[GGA-PBEsol] Li2SiO3 (space group Cmc21), +2.4% uniaxial strain along [010]: strain energy = 1.687 meV per atom, uniaxial stress σ (positive in tension) = 2.595 GPa
[MACE-MPA-0 (machine-learned potential)] Hg4SSeTe2 (space group I-4), +1.6% biaxial strain in the (100) plane: strain energy = 1.833 meV per atom, ⟨σ_∥⟩ (tension positive) = 0.556 GPa
[PET-OMat-S (machine-learned potential)] ε-titanium(II) oxide, +1.5% (0001) biaxial strain: strain energy = 6.454 meV per atom, ⟨σ_∥⟩ (tension positive) = 6.320 GPa
[rev-vdW-DF2] monoclinic ordered GeSe0.25Te0.75 (space group No. 6), +1.6% [100] uniaxial strain: strain energy = 9.653 meV per atom, uniaxial stress σ (positive in tension) = 1.256 GPa
[DFT-LDA] tetragonal MgSc2Fe (space group No. 123), -2% (001) biaxial strain: strain energy = 5.751 meV per atom, ⟨σ_∥⟩ (tension positive) = -2.657 GPa
[mBEEF] tiemannite (mercuric selenide), +4.5% shear deformation between [001] and [110]: strain energy = 4.525 meV per atom, shear stress component = 1.084 GPa
[PET-OMat-S (machine-learned potential)] CsRbK2Pt2Te4 (space group C2), +1% biaxial strain in the (010) plane, other dimensions held: strain energy = 1.419 meV per atom, ⟨σ_∥⟩ (tension positive) = 0.622 GPa
[MACE-MPA-0 (machine-learned potential)] Ta2Mo4C3 (space group C2/m), -1.6% biaxial strain in the (001) plane: strain energy = 7.963 meV per atom, ⟨σ_∥⟩ (tension positive) = -6.361 GPa
[DFT-LDA] hexagonal CrIr3 (space group No. 194), +0.75% [0001] uniaxial strain (remark: doubtful): strain energy = 1.379 meV per atom, uniaxial stress σ (positive in tension) = 4.688 GPa
[r²SCAN] MnB (space group Cmcm), +2% biaxial strain in the (001) plane (remark: doubtful): strain energy = 9.438 meV per atom, ⟨σ_∥⟩ (tension positive) = 8.604 GPa
[SevenNet-0 (machine-learned potential)] orthorhombic Mn3B4 (space group No. 71), -1% (010) biaxial strain: strain energy = 1.632 meV per atom, ⟨σ_∥⟩ (tension positive) = -3.265 GPa
[r²SCAN] IrSbP (space group P21/c), +0.8% biaxial strain in the (001) plane: strain energy = 2.834 meV per atom, ⟨σ_∥⟩ (tension positive) = 3.010 GPa
[PET-OMat-S (machine-learned potential)] Mn2SeTe (space group Pmmn), +3% biaxial strain in the (001) plane, other dimensions held (remark: not the ground state): strain energy = 11.57 meV per atom, ⟨σ_∥⟩ (tension positive) = 2.722 GPa
[MACE-MPA-0 (machine-learned potential)] tetragonal BaMgAg2Al (space group No. 119), [110] axis strained by +1%, remaining dimensions unchanged: strain energy = 0.382 meV per atom, uniaxial stress σ (positive in tension) = 0.473 GPa
[r²SCAN+D3(BJ)] gamma-InSe (space group R3m), -2% uniaxial strain along [1-100]: strain energy = 2.279 meV per atom, uniaxial stress σ (positive in tension) = -1.208 GPa
[PET-MAD-S 1.6 (machine-learned potential)] rhombohedral ordered Ga0.625Al0.375As (space group No. 160), [11-20] axis strained by +1%, remaining dimensions unchanged: strain energy = 0.868 meV per atom, uniaxial stress σ (positive in tension) = 1.224 GPa
[SevenNet-0 (machine-learned potential)] Y4RuNi3 (space group I4/mmm), +1.5% biaxial strain in the (001) plane, other dimensions held: strain energy = 5.906 meV per atom, ⟨σ_∥⟩ (tension positive) = 3.136 GPa
[PET-OMat-S (machine-learned potential)] tetragonal Mo5Ge3 (space group No. 140), -2.25% [110] uniaxial strain: strain energy = 7.256 meV per atom, uniaxial stress σ (positive in tension) = -6.903 GPa
[GGA-PBEsol] triclinic La2AgAuO4 (space group No. 2), [010] axis strained by +2%, remaining dimensions unchanged: strain energy = 2.570 meV per atom, uniaxial stress σ (positive in tension) = 2.519 GPa
[GGA-PBEsol] beta-Sn (space group I41/amd), +2.4% uniaxial strain along [001] (remark: doubtful): strain energy = 3.040 meV per atom
[N12] MgHg7S4Se4 (space group P3m1), -1.2% biaxial strain in the (11-20) plane: strain energy = 1.816 meV per atom, ⟨σ_∥⟩ (tension positive) = -0.836 GPa
[GFN1-xTB (tight binding)] orthorhombic Co2Ni3Si10 (space group No. 71), -1.2% (001) biaxial strain: strain energy = 2.098 meV per atom, ⟨σ_∥⟩ (tension positive) = -1.964 GPa
[r²SCAN+D3(BJ)] cubic Ag15P4S16Cl3 (space group No. 220), -1.5% (110) biaxial strain (remark: doubtful: the cells may differ in a second way, such as a distortion that only some of them made, so their differences needn't come from the stated change): strain energy = -2.007 meV per atom, ⟨σ_∥⟩ (tension positive) = 0.004 GPa
[EAM (force field)] tetragonal CoFe3Ni4 (space group No. 123), +1.5% shear deformation between [100] and [001]: strain energy = 0.832 meV per atom, shear stress component = 1.599 GPa